{"compound": "Nb13Cr2O15", "space_group": "C2/m, no. 12", "method": "r²SCAN", "remark": "the magnetic order is undecided", "largest atomic magnetic moment [μB]": 2.08, "μ_0M_s [T]": 0.00, "absolute DOS spin polarization at EF [%]": 0.00, "FM stabilisation energy against the most favourable competing order [meV per magnetic atom]": -3}
{"compound": "Fe5Si2S", "space_group": "P4/mmm", "method": "r²SCAN", "largest atomic magnetic moment [μB]": 2.91, "μ_0M_s [T]": 0.00, "absolute DOS spin polarization at EF [%]": 0.00, "FM stabilisation energy against the most favourable competing order [meV per magnetic atom]": -15}
{"compound": "Y2Si2B", "space_group": "Amm2, no. 38", "method": "r²SCAN", "remark": "the magnetic order is undecided", "largest atomic magnetic moment [μB]": 0.08, "μ_0M_s [T]": 0.03, "absolute DOS spin polarization at EF [%]": 26, "FM stabilisation energy against the most favourable competing order [meV per magnetic atom]": 4}
{"compound": "Pb3RuLa5", "space_group": "P6_3/mcm, no. 193", "method": "r²SCAN", "remark": "the magnetic order is undecided", "largest atomic magnetic moment [μB]": 0.12, "μ_0M_s [T]": 0.02, "absolute DOS spin polarization at EF [%]": 5, "FM stabilisation energy against the most favourable competing order [meV per magnetic atom]": 0.4}
{"compound": "MnFeB", "space_group": "Fddd", "method": "r²SCAN", "remark": "the magnetic order is undecided", "largest atomic magnetic moment [μB]": 2.57, "μ_0M_s [T]": 2.02, "absolute DOS spin polarization at EF [%]": 5, "FM stabilisation energy against the most favourable competing order [meV per magnetic atom]": 0.3}
{"compound": "CoCrLuSi2", "space_group": "P4/nmm, no. 129", "method": "r²SCAN", "largest atomic magnetic moment [μB]": 2.68, "μ_0M_s [T]": 0.00, "absolute DOS spin polarization at EF [%]": 0.00, "FM stabilisation energy against the most favourable competing order [meV per magnetic atom]": -349}
{"compound": "MoNi2O6", "space_group": "P-1, no. 2", "method": "r2SCAN+U", "remark": "the magnetic order is undecided", "largest atomic magnetic moment [μB]": 1.64, "μ_0M_s [T]": 0.44, "absolute DOS spin polarization at EF [%]": 100, "FM stabilisation energy against the most favourable competing order [meV per magnetic atom]": 1}
{"compound": "Sr5O4", "space_group": "P-3m1, no. 164", "method": "r²SCAN", "largest atomic magnetic moment [μB]": 0.07, "μ_0M_s [T]": 0.00, "absolute DOS spin polarization at EF [%]": 8, "FM stabilisation energy against the most favourable competing order [meV per magnetic atom]": 10}